DFT results

LAK ΔSCF on r2SCAN geometries run on amorphous phase of InGaZnO4 (270 K/ps quench), Zn atom (neighbours O at 1.88, 1.92, 1.98 and 2.11 Å; nearest metal Zn at 3.00 Å), sample 7, generated by quenching, no defect introduced (remark: not checked against measurements; a learned potential made the glass) finished: E_B(Zn 2p) − ⟨E_B(Zn 2p, defect-free film)⟩ = 0.00 eV